Simulation summary

According to r²SCAN+D3(BJ)+SOC, Zr2ZnN (Cmcm) has a density of electronic states g(E) within roughly 0.2 eV on either side of the Fermi level of 0.448 states/eV per atom.

According to optB86b-vdW, FeB-type hafnium monosilicide has a density of electronic states g(E) within roughly 0.2 eV on either side of the Fermi level of 0.227 states/eV per atom.

According to hybrid DFT (HSE06), CaAl (P63/mmc) has a calculated VBM–CBM gap of 0.0 eV.

At the hybrid DFT (HSE06) level, antiperovskite Rb3AuO (Pm-3m) shows a calculated minimum direct band gap of 1.144 eV.